## H4Pb2CuO4Br2 in P4mm
PBE+U results
highest spin moment of any atom: 0.704 μB

## face-centered cubic metallic lead, (001) face, 7.4 Å thick film
PET-MAD-S 1.6 (machine-learned potential) results
specific surface energy: 0.5 J m⁻²
expt.: Pb (fcc, Fm-3m): mean surface energy 0.61 J/m² (best value, extrapolated to 0 K)